Compound  Symmetry  System  Method  Remark  Relative energy vs. the P63mc polymorph [meV atom⁻¹]
NaCl-type zinc sulfide  -  -  TPSS  doubtful: it includes the strain energy of another functional's geometry  233.9
hexagonal Te2Se  #186  relaxed from Cmc2_1  LDA  -  -0.01
trigonal indium selenide bromide  #156  -  LDA (VWN)  doubtful: it includes the strain energy of another functional's geometry  -0.84
SiC  P3m1  -  WC  -  1.09